{"formula": "gas-phase abstraction Ru(PhEt)(chd) + CH3 → Ru(cyclo[CH2CHCHCHCHCH])(PhEt) + CH4", "case": "PhEt: ethylbenzene, chd: 1,3-cyclohexadiene", "xc": "PBE0-D3(BJ)//ωB97X-D3(BJ)", "remark": "the same calculation in ωB97M-V missed its lab check on activation energies", "enthalpy of activation at 298 K (doublet pathway, from separated reactants) [kJ mol⁻¹]": 18.0}
{"formula": "amorphous SiO2 with 4.1 OH per nm²", "case": "MoCl5 adsorbed on a full inhibitor layer of trimethoxy(phenyl)silane (bound by SiPh(OMe)3 + H* → SiC8H11O2* + CH4O; 2.1 per nm²), 1.45 nm² cell, gas at 10 Pa", "xc": "transition-state theory on optB88-vdW//r²SCAN+rVV10", "remark": "not checked against measurements; one patch of a glass that a learned potential made; the slab has a lower form; with estimated vibrations", "log10 θeq of the intact molecule at 400 °C, neglecting reactions": -7.1}
{"formula": "Si-I", "case": "interstitial titanium atom, in the lowest form on its migration path", "xc": "HSE06", "remark": "the same calculation in r2SCAN missed its lab check", "isotropic elastic dipole in charge state +1 with the Fermi level at the VBM (positive for lattice expansion) [eV]": 5.4}
{"formula": "SiC", "sg": "P63mc, No. 186", "case": "substitutional Sb on the Si site at the (4,1) stacking fault on the (0001) plane, 4H polytype, Zhdanov numbers counted towards the Si face, charge +1, relative to its hexagonal site in the bulk on the polar fault's lower-energy side", "xc": "HSE06 on r²SCAN geometries (VASP)", "remark": "not checked against measurements; uncertain by about 0.005 eV from the potential step across the fault", "relative energy of the site with local cubic stacking 0.3 Å from the fault midplane on the cation-face side [eV]": 0.123, "E_site (cubic stacking, 2.2 Å from the fault midplane toward the anion face) [eV]": 0.049, "E_site (cubic stacking, 4.7 Å from the fault midplane toward the anion face) [eV]": 0.020}
{"formula": "(2×2)-O_fcc/Ir(111) at θ_O = 0.25", "case": "P atom (bonded to 3 H, and to Ir of the surface) of intact adsorbed PH3, coverage 0.98 per nm²", "xc": "PBEsol ΔSCF on r²SCAN+rVV10 geometries", "remark": "not checked against measurements; at best metastable, as a reacted form is lower", "work-function-corrected P 2p3/2 binding energy shift vs. P with 3 bonded H neighbours in PH3 vapour (Φ of the adsorbate-free surface added) [eV]": -0.69}
{"formula": "Mo", "sg": "Im-3m, No. 229", "case": "vacancy-mediated platinum diffusion on the molybdenum sublattice, path: the lowest for long-range travel", "xc": "PBEsol", "migration energy ΔEm [eV]": 1.34}
{"formula": "gas-phase dissociative ionization e⁻ + Cu(acac)(PF3) → Cu(PF3)⁺ + acac + 2 e⁻", "case": "acac: acetylacetonato", "xc": "B2GP-PLYP-D3(BJ)//ωB97X-D3(BJ)", "remark": "not checked against measurements", "thermochemical threshold at 0 K [eV]": 11.20}
{"formula": "clean h-La2O3(0001) surface", "case": "C atom (in C3H9Si; bonded to 3 H and Si, and to La of the surface) of the adsorbed product of the step SiMe3(NMe2) → SiMe3* + NMe2*, coverage 0.83 per nm²", "xc": "r²SCAN ΔSCF on r²SCAN+rVV10 geometries", "remark": "its lab check passed, but had no case like this; the product may have lower forms; a little less sure, as it converged slowly", "C 1s BE (vs. E_vac of the adsorbate-free surface, one-point calibration to experiment) [eV]": 288.87}